With r²SCAN+rVV10, we obtain for a-Hf-Ti-O (cation ratio Hf:Ti = 50:50) (remark: a learned potential made the glass) a volumetric mass density of 6.820 g/cm³, an E of 127 GPa, an average cation coordination number of 6.09, an average bond length of 2.031 Å and an energy of formation of -3.51 eV/atom.